First-principles data

Formula; Case; Functional; Remark; Quadrupole coupling C_Q of ¹⁷O [MHz]
low-density amorphous InGaZnO₄ (4.75 g/cm³); O atom (bonded to 1 In and 2 Zn at 1.90 to 2.08 Å), defect-free, quenched sample 3; LAK on r²SCAN geometries; "such values missed their lab check; a learned potential made the glass"; 3.86